DFT results

RPBE on rescaled r2SCAN geometries gives a substrate-free layer, 2.98 nm thick, parallel to the (001) plane of titanium disilicide (TiSi2) (Fddd) (short axis a, long axis c, 14 layers of atoms, ordered F adsorption on the top surface only, areal density 5.1 at./nm², temperature 300 K, transport direction [100]) (remark: not checked against measurements) a ballistic conductance per width (Fermi level shifted by -0.2 eV) of 23.7 G₀/nm, a ballistic conductance per width (Fermi level shifted by -0.1 eV) of 22.3 G₀/nm, a ballistic conductance per width (Fermi level shifted by +0.1 eV) of 19.4 G₀/nm and a ballistic conductance per width (Fermi level shifted by +0.2 eV) of 18.9 G₀/nm.